{"compound": "monoclinic SeTe5Zn6", "space_group": "No. 8", "system": "Au_Zn (site 3 of 6), 1/18 substitution", "method": "PBEsol+D3", "calculated largest Eg near the Fermi energy [eV]": 0.864, "calculated E_gap (HOMO-LUMO) [eV]": 0.000}